## 2H-AlN, hafnium atom occupying an aluminum lattice site paired with an yttrium atom occupying an aluminum lattice site (Hf_Al–Y_Al), charge 0, spin 1/2, about C1 symmetry, nucleus: Al with 4 N at 1.87 to 1.89 Å, 3.18 Å from the atom with the most spin
PBEsol on HSE06 geometries results
remark: the isotropic part lacks core polarization
isotropic ²⁷Al hyperfine coupling a: 27.8 MHz
axial ²⁷Al hyperfine coupling b (A∥ = a + 2b): 0.84 MHz